Calculated properties

Crystal	Symmetry	Functional	Remark	Effective mass of electrons [m₀]
rhombohedral FrRuF6	R-3m	r2SCAN+rVV10	doubtful	4.90
YInN2	Pmn21	DFT-PBEsol	-	0.26
orthorhombic Na2HgSiS2Se2	Fmm2	DFT-PBEsol	-	0.20
tetragonal MgGa2SnAs4	I-42m	DFT-r2SCAN	-	0.06
rhombohedral Ga4Al3Sb7	R3m	HISS	-	0.14
rhombohedral KHI2	R-3m	DFT-r2SCAN	-	0.57
Cs3RbAu2Sb2	Pm	PBEsol+D3(BJ)	doubtful: it relaxed to a cell whose proportions differ from the given one's by over 8%	0.32
trigonal CdZn2SeTe2	P3m1	TM	-	0.10
CsInRuH6	P312	DFT-PBEsol	-	1.15
CsLiSnBr2Cl4	C2	r2SCAN+D3(BJ)	-	1.14
orthorhombic ZnPbHg2SeTe3	Pmm2	DFT-r2SCAN	doubtful: the gap is so narrow that the bands may be inverted	0.14
Cu2ScAlCl8	C2	DFT-PBEsol	doubtful: it relaxed to a cell whose proportions differ from the given one's by over 8%	5.15
tetragonal cesium tellurate	I4/mmm	LAK	doubtful	0.71
monoclinic TlSeS	P2_1/c	DFT-r2SCAN	-	0.69
orthorhombic Sc3VO4Cl4	Fmm2	rVV10	doubtful	4.19
monoclinic Na2YInO4	P2/m	vdW-DF2	-	0.31